{"formula": "GaAu3Mg4", "sg": "P4/mmm", "case": "(110) slab, 4.6 Å slab", "xc": "GGA-PBEsol", "E_vac − EF [eV]": 3.89}
{"formula": "Sn2In2Ag", "sg": "I4mm", "case": "(100) slab, 13.0 Å slab", "xc": "HISS", "E_vac − EF [eV]": 4.10}
{"formula": "RuI3", "sg": "R-3", "case": "sheet, 3 layers", "xc": "optB88-vdW", "E_vac − EF [eV]": 5.47}
{"formula": "Ti2SbTe2", "sg": "R-3m", "case": "nanosheet, 2 layers thick", "xc": "mBEEF", "E_vac − EF [eV]": 4.99}
{"formula": "MoV4", "sg": "R-3m", "case": "(0001) slab, 13.0 Å slab", "xc": "r2SCAN-L", "E_vac − EF [eV]": 3.79}
{"formula": "PdRhAs", "sg": "P4/nmm", "case": "(100) slab, 7.7 Å slab", "xc": "r2SCAN+D3(BJ)-ATM", "E_vac − EF [eV]": 4.63}
{"formula": "K2BF6", "sg": "Cm", "case": "(010) slab, 5.2 Å slab", "xc": "r²SCAN", "E_vac − EF [eV]": 6.99}
{"formula": "Cu5Pd4", "sg": "I4/mmm", "case": "(110) slab, 11.3 Å slab", "xc": "SOGGA", "E_vac − EF [eV]": 4.84}